When CsPdP4O12 (space group P21) is calculated with r2SCAN, the spontaneous magnetization is 0.044 T. When Hf2ZrSn (space group Cmcm) is calculated with r2SCAN, the imaginary dielectric function ε2 (interband only) at 3 eV is 12 and the imaginary dielectric function ε2 (interband only) at 5 eV is 7.8.